First-principles data

At the HSE06 ΔSCF on r2SCAN geometries level, the nearest metal to an H on metal at interstitial H (charge -1) in amorphous GaZnO_x (Ga/Zn = 1/2) (remark: not checked against measurements; a learned potential made the glass; without the cell's charged background, about 0.2 eV higher per unit of positive charge; some sites include a lasting rearrangement of the glass; most sites probably have a lower form) shows an average Zn 2p chemical shift at 6 zinc sites from the mean zinc binding energy in the defect-free film of -0.05 eV, a Zn 2p XPS binding-energy shift from the element's average in the defect-free film (lowest of 6 sites occupied by Zn) of -0.41 eV and a Zn 2p BE shift vs. the defect-free film's Zn mean (highest of 6 sites occupied by Zn) of 0.48 eV. At the LAK ΔSCF on r2SCAN geometries level, a metal with a share of the trapped electrons at interstitial H (charge -1; with two electrons trapped on metals) in low-density non-crystalline InGaZnO4 (mass density 5.53 g/cm³) (remark: not checked against measurements; a learned potential made the glass; without the cell's charged background, about 0.2 eV higher per unit of positive charge; most sites may ionize in a larger cell; some sites include a lasting rearrangement of the glass; most sites are probably less stable than at charge +1) shows an average Zn 2p chemical shift at 8 zinc sites from the mean zinc binding energy in the defect-free film of -0.27 eV, a Zn 2p XPS binding-energy shift from the element's average in the defect-free film (lowest of 8 sites occupied by Zn) of -0.62 eV and a Zn 2p BE shift vs. the defect-free film's Zn mean (highest of 8 sites occupied by Zn) of -0.03 eV. At the HSE06 ΔSCF on r2SCAN geometries level, a Zn atom (neighbours O at 1.93, 1.95, 1.96 and 2.05 Å; nearest metal Zn at 3.02 Å; 2.3 Å from the defect) at interstitial H (charge +1; as a hydroxyl; nearest metals Zn at 2.3 Å, In at 2.6 Å, In at 2.8 Å, In at 2.9 Å and Zn at 3.2 Å) in amorphous InZnO_x (In/Zn = 1/2) (remark: not checked against measurements; a learned potential made the glass; without the cell's charged background, about 0.2 eV higher per unit of positive charge) shows a ΔEB(Zn 2p) with respect to the pristine-film Zn average of -0.02 eV. According to LAK ΔSCF on r2SCAN geometries, a Zn atom (neighbours O at 1.94, 1.98 and 2.01 Å; H at 1.64 Å; nearest metal Zn at 2.90 Å; 1.64 Å from the defect) at an O vacancy holding one H (charge +1; as H on metal; the missing O was bonded to 2 In and 1 Zn; nearest metals Zn at 1.8 Å, In at 2.1 Å, Zn at 2.7 Å, In at 2.7 Å and Zn at 2.9 Å) in amorphous In-Zn oxide (In:Zn = 1:3) (remark: not checked against measurements; a learned potential made the glass; includes a lasting rearrangement of the glass; without the cell's charged background, about 0.2 eV higher per unit of positive charge) has a ΔEB(Zn 2p) with respect to the pristine-film Zn average of 0.11 eV. At the LAK ΔSCF on r2SCAN geometries level, a Zn atom (neighbours O at 1.92, 1.92, 2.02 and 2.09 Å; nearest metal Zn at 2.98 Å; 2.65 Å from the defect) at interstitial H (charge +1; as a hydroxyl; nearest metals In at 2.6 Å, Zn at 2.7 Å, In at 2.7 Å, In at 2.7 Å and In at 2.8 Å) in amorphous InGaZnO_x (In/Ga/Zn molar ratio 2/1/2) (remark: not checked against measurements; a learned potential made the glass; without the cell's charged background, about 0.2 eV higher per unit of positive charge) shows a ΔEB(Zn 2p) with respect to the pristine-film Zn average of 0.15 eV. At the LAK ΔSCF on r2SCAN geometries level, a Zn atom (neighbours O at 1.92, 1.94 and 2.14 Å; H at 1.68 Å; nearest metal Zn at 3.05 Å; 1.68 Å from the defect) at an O vacancy holding one H (charge +1; as H on metal; the missing O was bonded to 2 Ga and 2 Zn; nearest metals Zn at 1.8 Å, Zn at 2.0 Å, Ga at 2.5 Å, Zn at 3.0 Å and Ga at 3.0 Å) in amorphous GaZnO_x (Ga/Zn = 1/1) (remark: not checked against measurements; a learned potential made the glass; without the cell's charged background, about 0.2 eV higher per unit of positive charge) shows a ΔEB(Zn 2p) with respect to the pristine-film Zn average of 0.01 eV. At the r2SCAN ΔSCF level, a Zn atom (with a share of the trapped electrons; neighbours O at 1.90, 2.00 and 2.01 Å; nearest metal In at 2.60 Å; 2.64 Å from the defect) at interstitial H (charge -1; as a hydroxyl; nearest metals Zn at 2.4 Å, Ga at 2.4 Å, Zn at 2.6 Å, Ga at 2.9 Å and Zn at 3.2 Å) in amorphous InGaZnO_x (In/Ga/Zn molar ratio 1/3/6) (remark: not checked against measurements; a learned potential made the glass; it may ionize in a larger cell; metals trap two of the electrons, and in HSE06 such forms are almost never as stable as charge +1; without the cell's charged background, about 0.2 eV higher per unit of positive charge) shows a ΔEB(Zn 2p) with respect to the pristine-film Zn average of -0.30 eV. According to HSE06 ΔSCF on r2SCAN geometries, a Zn atom (neighbours O at 1.97, 2.00, 2.01 and 2.02 Å; nearest metal Zn at 3.04 Å) in amorphous InGaZnO_x (In/Ga/Zn molar ratio 1/4/1) (non-defective cell, melt-quench realization 2) (remark: not checked against measurements; a learned potential made the glass) has a ΔEB(Zn 2p) with respect to the pristine-film Zn average of 0.03 eV.